transition-state theory on HSE06-D3(BJ)//r2SCAN+rVV10 predicts that the reaction PH3(g) + H* → PH2* + H2(g) (exchange with a surface group; the two bonds swap partners) at a surface Si atom on H-terminated Si(001)-(2×1) (2.36 nm² surface cell) (remark: not checked against measurements) has a log10 of the reaction rate per free site in s⁻¹ from the gas at 1 Torr and 400 °C of -11.0, a log10 of the reaction rate per free site in s⁻¹ from the gas at 1 Torr and 600 °C of -7.7, a log10 of the reaction rate per free site in s⁻¹ from the gas at 1 Torr and 800 °C of -5.6, a log10 of the reaction rate per free site in s⁻¹ from the gas at 1 Torr and 1000 °C of -4.2, a log₁₀ of the first-order rate constant for reaction from the adsorbed state, in s⁻¹, at 400 °C of -3.6 and a log₁₀ of the first-order rate constant for reaction from the adsorbed state, in s⁻¹, at 600 °C of 0.0.

transition-state theory on ωB97M-V//r2SCAN+rVV10 gives the reaction O-SiH3* + O3 → O-SiH2(OOOH)* (oxidant's insertion; following O-H* + SiH3(NiPr2) → O-SiH3* + HNiPr2; the grafted Si is bonded to one O of the surface) on α-cristobalite SiO2(101) with 4.9 Q3 silanols (single Si-OH) per nm² (1.63 nm² surface cell) (remark: not checked against measurements; one determinant describes ozone poorly) a log10 of the reaction rate per free site in s⁻¹ from the gas at 1 Torr and 100 °C of -2.4, a log10 of the reaction rate per free site in s⁻¹ from the gas at 1 Torr and 200 °C of -1.4, a log10 of the reaction rate per free site in s⁻¹ from the gas at 1 Torr and 300 °C of -0.7, a log10 of the reaction rate per free site in s⁻¹ from the gas at 1 Torr and 400 °C of -0.2, a log₁₀ of the first-order rate constant for reaction from the adsorbed state, in s⁻¹, at 100 °C of 4.7 and a log₁₀ of the first-order rate constant for reaction from the adsorbed state, in s⁻¹, at 200 °C of 6.3.